Simulation summary

Task: estimate the DFT-r2SCAN result for a (110)-oriented Pd2LiSb surface [Fm-3m] (slab thickness = 6.8 Å).
Answer: work function 4.25 eV